compound & case & method & remark & average bond length of 2-fold coordinated surface O [Å] & mean net Bader charge of surface O coordinated to 2 metal atoms [e] & average bond length of 3-fold coordinated surface O [Å] & mean net Bader charge of surface O coordinated to 3 metal atoms [e] \\
\hline
a free-standing (110) film of 6 cation layers cut from tetragonal (P42/nmc) Hf0.5Zr0.5O2 & indexed on a 3.6 × 3.6 × 5.2 Å cell, Hf and Zr in alternate planes, at +3% biaxial strain, bare, held to its symmetry & r2SCAN+rVV10 & not checked against measurements; keeps its phase only while its symmetry is held & 2.07 & -1.28 & 2.20 & -1.35 \\
m-HfO₂ (110) slab in vacuum (P21/c, 8 cation layers) & uncapped, biaxial strain: +3% & r2SCAN+rVV10 & not checked against measurements & 1.98 & -1.25 & 2.13 & -1.31 \\